Simulation summary

According to r2SCAN+D4, C₂Cl₄N₄ (space group P-1) (anion: Cl) has a ΔE_hydrolysis (to HCl) of -1.12 eV per H₂O. At the r2SCAN+rVV10 level, Cl₁₃Fe₃Rb₃ (space group P2) (anion: Cl) shows a ΔE_hydrolysis (to HCl) of 0.31 eV per H₂O. At the r2SCAN+rVV10 level, Cl₆GdNaRb₂ (space group P2₁/c) (remark: the crystal is unstable) shows a ΔE_hydrolysis (to HCl) of 0.20 eV per H₂O. At the r2SCAN+rVV10 level, double perovskite Cs2NaScCl6 (space group Fm-3m) shows a ΔE_hydrolysis (to HCl) of 0.34 eV per H₂O.